Calculated properties

Crystal & Space group & Theory & Hole effective mass mh* harmonically averaged over directions [m₀] \\
\hline
C4 Pb1 Si3 & No. 215 & PBE+D3(BJ) & 0.619 \\